Computed values

| compound | space group | system | method | result |
|---|---|---|---|---|
| CoNiSi2 | Pmc2_1, no. 26 | (001) biaxial strain, ε = -1% | DFT-r2SCAN | maximum distance from Si to its first-shell neighbors 2.584 angstrom; perpendicular strain ε_⊥ along the (001) normal 0.800 % |
| W3VO8 | Pm | on the lattice of Ti3VO8 | PBEsol+DMFT | calculated band gap 0.00 eV |